Calculated properties

| formula | symmetry | method | result |
|---|---|---|---|
| Rh4InGa3 | I4/mmm | DFT (r2SCAN) | average net Bader charge per Rh atom -0.67 e; average net Bader charge per In atom 0.76 e; average net Bader charge per Ga atom 0.63 e |
| Sr2Rh3Ge5 | Ibam | DFT (r2SCAN) | average net Bader charge per Sr atom 1.36 e; average net Bader charge per Rh atom -0.73 e; average net Bader charge per Ge atom -0.11 e |
| CsPb(CO3)F | P-6m2 | DFT (r2SCAN) | average net Bader charge per Cs atom 0.91 e; average net Bader charge per Pb atom 1.51 e; average net Bader charge per C atom 2.32 e; average net Bader charge per O atom -1.30 e; average net Bader charge per F atom -0.83 e |
| monoclinic La4CrOS6 | Cm | DFT (r2SCAN) | average net Bader charge per La atom 1.96 e; average net Bader charge per Cr atom 1.18 e; average net Bader charge per O atom -1.37 e; average net Bader charge per S atom -1.28 e |